DFT results

Formula & System & Functional & Remark & Result \\
\hline
wurtzite AlN with Li on 12.5% of the cation sites and V on 12.5% of the cation sites & stress-free, one quasi-random Al36Li6V6N48 cell, lowest unconstrained path found for polarization reversal in 48 formula units & HSE06 on r2SCAN+rVV10 geometries & not checked against measurements; a structure wasn't relaxed in its final electronic state; a structure has almost no gap, so the k-mesh may be too coarse; sensitive to the k-mesh or electronic state & energy barrier for polarization reversal 58.9 meV per formula unit \\
wurtzite AlN with Be on 8.33% of the cation sites and Ge on 8.33% of the cation sites & stress-free, one quasi-random Al40Be4Ge4N48 cell, lowest unconstrained path found for polarization reversal in 48 formula units & r2SCAN & not checked against measurements & energy barrier for polarization reversal 81.3 meV per formula unit \\
zinc- and hafnium-codoped wurtzite GaN, with 8.33% and 8.33% of cation sites occupied, respectively & (0001)-oriented film at -2% biaxial strain, single Ga40Zn4Hf4N48 special quasirandom structure, lowest unconstrained polarization-switching path found for 48 formula units & HSE06 on r2SCAN+rVV10 geometries & not checked against measurements & energy barrier for polarization reversal 104.9 meV per formula unit \\
ZnS in the wurtzite structure & stress-free, uniform polarization reversal through the layered hexagonal structure & r2SCAN+rVV10 & not checked against measurements & energy barrier for polarization reversal 349.7 meV per formula unit \\
ZrO2:(Al,W) in the polar Pca2₁ phase, on 6.25% and 3.12% of cation sites respectively & fully relaxed, one Zr29Al2WO64 SQS, uniform switching through the tetragonal P4_2/nmc structure & LDA & not checked against measurements; the tetragonal structure is distorted & energy barrier for polarization reversal 26.0 meV per formula unit; ΔE between final and initial polarization states, E_final − E_initial, with dopants kept on their original sites 9.6 meV per formula unit; spontaneous polarisation along c, taken as half the switched charge 51.2 μC/cm² \\
HfO2:(Sc,W) in the polar Pca2₁ phase, on 12.5% and 6.25% of cation sites respectively & fully relaxed, one Hf26Sc4W2O64 SQS, uniform shift-across (SA) switching path through Pbcm, O passing through the cation planes & r2SCAN & not checked against measurements & energy barrier for polarization reversal 186.7 meV per formula unit; ΔE between final and initial polarization states, E_final − E_initial, with dopants kept on their original sites -0.4 meV per formula unit; spontaneous polarisation along c, taken as half the switched charge 72.9 μC/cm² \\
Hf0.25Zr0.75O2 (polar orthorhombic Pca2₁) doped with Ga on 12.5% of the cation sublattice and charge-balanced by vacancies on 3.12% of O sites & fully relaxed, one Zr21Hf7Ga4O62 SQS, uniform shift-across (SA) switching path through Pbcm, O passing through the cation planes & HSE06 on r2SCAN+rVV10 geometries & not checked against measurements; the polar phase is strongly distorted; includes an atom's hop to another site & energy barrier for polarization reversal 169.9 meV per formula unit \\
polar orthorhombic (Pca21) ZrO2 with La on 6.25% of the cation sites and Ta on 6.25% of the cation sites & (001) film at -2% biaxial strain, one quasi-random Zr28La2Ta2O64 cell, uniform polarization reversal with the polar and spacer layers swapping roles & HSE06 on r2SCAN+rVV10 geometries & not checked against measurements & energy barrier for polarization reversal 29.6 meV per formula unit \\
wurtzite Al0.75Sc0.25N doped with Si (6.25% of cation sites), charge-compensated by cation vacancies (2.08% of cation sites) & (0001)-oriented film at -1% biaxial strain, single Al32Sc12Si3N48 special quasirandom structure, lowest unconstrained polarization-switching path found for 48 formula units & PBEsol & not checked against measurements & energy barrier for polarization reversal 70.7 meV per formula unit \\
Hf0.25Zr0.75O2 (polar orthorhombic Pca2₁) doped with Gd on 6.25% of the cation sublattice and charge-balanced by vacancies on 1.56% of O sites & zero stress, single Zr23Hf7Gd2O63 SQS cell, homogeneous polarization switching with polar and spacer layers interchanged & LDA & not checked against measurements & energy barrier for polarization reversal 33.7 meV per formula unit; ΔE between final and initial polarization states, E_final − E_initial, with dopants kept on their original sites 18.5 meV per formula unit; spontaneous polarisation along c, taken as half the switched charge 50.3 μC/cm² \\
polar orthorhombic (Pca21) Hf0.5Zr0.5O2 with Al on 6.25% of the cation sites and H on 3.12% of the anion sites & stress-free, one quasi-random Hf15Zr15Al2O62H2 cell, uniform polarization reversal with oxygen crossing the cation planes, through Pbcm & r2SCAN+rVV10 & not checked against measurements & energy barrier for polarization reversal 159.7 meV per formula unit; ΔE between final and initial polarization states, E_final − E_initial, with dopants kept on their original sites 34.0 meV per formula unit; spontaneous polarisation along c, taken as half the switched charge 73.7 μC/cm² \\
beryllium- and silicon-codoped wurtzite GaN, with 12.5% and 12.5% of cation sites occupied, respectively & zero stress, single Ga36Be6Si6N48 SQS, homogeneous polarization switching via the nonpolar h-BN-like phase & r2SCAN+rVV10 & not checked against measurements & energy barrier for polarization reversal 468.8 meV per formula unit; ΔE between final and initial polarization states, E_final − E_initial, with dopants kept on their original sites 1.4 meV per formula unit; spontaneous polarisation along c, taken as half the switched charge 140.0 μC/cm² \\
HfO2:(Sr,W) in the polar Pca2₁ phase, on 6.25% and 6.25% of cation sites respectively & zero stress, single Hf28Sr2W2O64 SQS cell, homogeneous polarization switching with polar and spacer layers interchanged & HSE06 on r2SCAN+rVV10 geometries & not checked against measurements; may be too low, as this method's own top may lie elsewhere; another path to the same state is lower & energy barrier for polarization reversal 16.7 meV per formula unit \\
magnesium- and silicon-codoped wurtzite AlN, with 8.33% and 8.33% of cation sites occupied, respectively & (0001)-oriented film at +1% biaxial strain, single Al40Mg4Si4N48 special quasirandom structure, lowest unconstrained polarization-switching path found for 48 formula units & r2SCAN+rVV10 & not checked against measurements & energy barrier for polarization reversal 83.3 meV per formula unit \\
wurtzite Al0.75Sc0.25N doped with Zr (6.25% of cation sites), charge-compensated by cation vacancies (2.08% of cation sites) & (0001)-oriented film at +2% biaxial strain, single Al32Sc12Zr3N48 special quasirandom structure, lowest unconstrained polarization-switching path found for 48 formula units & LDA & not checked against measurements & energy barrier for polarization reversal 32.7 meV per formula unit \\
Sn-doped polar orthorhombic Hf0.5Zr0.5O2 (Pca2₁) with Sn on 6.25% of cation sites & (001) epitaxial film, biaxial strain of +2%, alloy modelled by one Hf15Zr15Sn2O64 SQS, spatially uniform switching where the spacer layers turn polar and the polar layers turn into spacers & r2SCAN+rVV10 & not checked against measurements; the path passes a structure below both polar states & energy barrier for polarization reversal 11.5 meV per formula unit \\
wurtzite Zn0.67Mg0.33O doped with Sn (4.17% of cation sites), charge-compensated by cation vacancies (4.17% of cation sites) & zero stress, single Zn28Mg16Sn2O48 SQS, lowest-energy unconstrained switching path found, 48 f.u. reversed & PBEsol & not checked against measurements & energy barrier for polarization reversal 17.6 meV per formula unit \\
polar orthorhombic (Pca21) HfO2 with Sr on 3.12% of the cation sites and Ta on 6.25% of the cation sites & stress-free, one quasi-random Hf29Ta2SrO64 cell, uniform polarization reversal with the polar and spacer layers swapping roles & HSE06 on r2SCAN+rVV10 geometries & not checked against measurements; may be too low, as this method's own top may lie elsewhere; another path to the same state is lower & energy barrier for polarization reversal 34.2 meV per formula unit \\
Hf0.5Zr0.5O2 (polar orthorhombic Pca2₁) doped with Er on 6.25% of the cation sublattice and charge-balanced by vacancies on 1.56% of O sites & (001) epitaxial film, biaxial strain of +2%, alloy modelled by one Hf15Zr15Er2O63 SQS, spatially uniform switching where the spacer layers turn polar and the polar layers turn into spacers & r2SCAN+rVV10 & not checked against measurements; the path passes a structure below both polar states; probably an upper bound & energy barrier for polarization reversal 20.2 meV per formula unit \\
Hf0.5Zr0.5O2:(Sr,Ta) in the polar Pca2₁ phase, on 3.12% and 6.25% of cation sites respectively & fully relaxed, one Zr15Hf14Ta2SrO64 SQS, uniform switching through the tetragonal P4_2/nmc structure & HSE06 on r2SCAN+rVV10 geometries & not checked against measurements & energy barrier for polarization reversal 48.9 meV per formula unit \\
polar orthorhombic (Pca21) HfO2 with Tm on 6.25% of the cation sites and compensating vacancies on 1.56% of the O sites & stress-free, one quasi-random Hf30Tm2O63 cell, uniform polarization reversal through the tetragonal structure & r2SCAN & not checked against measurements; the tetragonal structure is distorted & energy barrier for polarization reversal 70.3 meV per formula unit; ΔE between final and initial polarization states, E_final − E_initial, with dopants kept on their original sites 14.0 meV per formula unit; spontaneous polarisation along c, taken as half the switched charge 47.9 μC/cm² \\
wurtzite ZnO doped with Ti (4.17% of cation sites), charge-compensated by cation vacancies (4.17% of cation sites) & zero stress, single Zn44Ti2O48 SQS, lowest-energy unconstrained switching path found, 48 f.u. reversed & PBEsol & not checked against measurements & energy barrier for polarization reversal 39.4 meV per formula unit \\
zinc- and zirconium-codoped wurtzite GaN, with 16.7% and 16.7% of cation sites occupied, respectively & (0001)-oriented film at +2% biaxial strain, single Ga32Zn8Zr8N48 special quasirandom structure, lowest unconstrained polarization-switching path found for 48 formula units & LDA & not checked against measurements & energy barrier for polarization reversal 80.4 meV per formula unit \\
polar orthorhombic (Pca21) HfO2 with Y on 6.25% of the cation sites and compensating vacancies on 1.56% of the O sites & (111) film at -1% biaxial strain, one quasi-random Hf30Y2O63 cell, uniform polarization reversal with oxygen crossing the cation planes, through Pbcm & LDA & not checked against measurements & energy barrier for polarization reversal 157.5 meV per formula unit; ΔE between final and initial polarization states, E_final − E_initial, with dopants kept on their original sites 5.8 meV per formula unit; spontaneous polarisation along c, taken as half the switched charge 66.4 μC/cm² \\
polar orthorhombic (Pca21) HfO2 with Y on 12.5% of the cation sites and compensating vacancies on 3.12% of the O sites & (111) film at 0% biaxial strain, one quasi-random Hf28Y4O62 cell, uniform polarization reversal through the tetragonal structure & HSE06 on r2SCAN+rVV10 geometries & not checked against measurements; the tetragonal structure is distorted & energy barrier for polarization reversal 39.8 meV per formula unit \\
wurtzite Al0.67Sc0.33N with As on 8.33% of the anion sites & stress-free, one quasi-random Al32Sc16N44As4 cell, uniform polarization reversal through the layered hexagonal structure & r2SCAN & not checked against measurements & energy barrier for polarization reversal 217.9 meV per formula unit; ΔE between final and initial polarization states, E_final − E_initial, with dopants kept on their original sites 9.5 meV per formula unit; spontaneous polarisation along c, taken as half the switched charge 105.7 μC/cm² \\
HfO2:(Gd,F) in the polar Pca2₁ phase, 6.25% cation-site Gd and 3.12% anion-site F & zero stress, single Hf30Gd2O62F2 SQS cell, homogeneous polarization switching with polar and spacer layers interchanged & HSE06 on r2SCAN+rVV10 geometries & not checked against measurements; may be too low, as this method's own top may lie elsewhere; another path to the same state is lower & energy barrier for polarization reversal 52.9 meV per formula unit \\
polar orthorhombic (Pca21) HfO2 with Y on 3.12% of the cation sites and H on 1.56% of the anion sites & stress-free, one quasi-random Hf31YO63H cell, lowest unconstrained path found for polarization reversal in 32 formula units & LDA & not checked against measurements & energy barrier for polarization reversal 60.4 meV per formula unit \\
ZrO2:(Y,Nb) in the polar Pca2₁ phase, on 6.25% and 6.25% of cation sites respectively & (001)-oriented film at +2% biaxial strain, single Zr28Y2Nb2O64 special quasirandom structure, lowest unconstrained polarization-switching path found for 32 formula units & r2SCAN+rVV10 & not checked against measurements; the path passes a structure below both polar states; its saddle is one of uniform reversal & energy barrier for polarization reversal 11.5 meV per formula unit \\
calcium- and titanium-codoped wurtzite Al0.75Sc0.25N, with 8.33% and 8.33% of cation sites occupied, respectively & zero stress, single Al28Sc12Ti4Ca4N48 SQS, homogeneous polarization switching via the nonpolar h-BN-like phase & PBEsol & not checked against measurements & energy barrier for polarization reversal 55.8 meV per formula unit; ΔE between final and initial polarization states, E_final − E_initial, with dopants kept on their original sites 17.2 meV per formula unit; spontaneous polarisation along c, taken as half the switched charge 104.1 μC/cm² \\
wurtzite-type GaN with chromium substituted on 25% of the cation sites & zero stress, single Ga36Cr12N48 SQS, homogeneous polarization switching via the nonpolar h-BN-like phase & PBEsol & not checked against measurements; a structure has almost no gap, so the k-mesh may be too coarse; an electronic state is unsure & energy barrier for polarization reversal 286.3 meV per formula unit; ΔE between final and initial polarization states, E_final − E_initial, with dopants kept on their original sites 1.4 meV per formula unit \\
polar orthorhombic (Pca21) Hf0.75Zr0.25O2 with Gd on 12.5% of the cation sites and compensating vacancies on 3.12% of the O sites & stress-free, one quasi-random Hf21Zr7Gd4O62 cell, uniform polarization reversal through the tetragonal structure & r2SCAN & not checked against measurements & energy barrier for polarization reversal 41.7 meV per formula unit; ΔE between final and initial polarization states, E_final − E_initial, with dopants kept on their original sites 37.4 meV per formula unit; spontaneous polarisation along c, taken as half the switched charge 35.7 μC/cm² \\